Calculated properties

crystal, symmetry, system, theory, result, lab value
cubic ordered Hf0.75Ti0.25N, Pm-3m, -, r2SCAN, mean atomic volume 11.1 Å3/atom, -
low cristobalite (SiO2), -, +1.2% [100] uniaxial strain, PBEsol, static k value 4.0, "unstrained SiO2 (cristobalite, P41212): static permittivity 3.81 (ceramic, microwave frequency)"